tetragonal LiSr4TaNb2O12 [I4/mmm, #139]; evGW@r²SCAN; calculated E_g 4.83 eV
trigonal In3Se2S [P3m1, #156]; M08-HX; calculated E_g 3.35 eV
orthorhombic Li2BiSbS2Cl4 [Amm2, #38]; rev-vdW-DF2; calculated E_g 2.00 eV
orthorhombic Ta4CoCu3Al4 [Amm2, #38], 20 GPa; optB88-vdW; calculated E_g 0.00 eV